Computed values

## ordered Cd0.5Zn0.5Se (R3m, no. 160), V_Zn× defect (site 2 of 2), calculated in a cell of 32 atoms
DFT-r2SCAN results
average outward movement of the atoms coordinating the defect site: -0.057 angstrom
displacement d_max of the most displaced host atom: 0.344 angstrom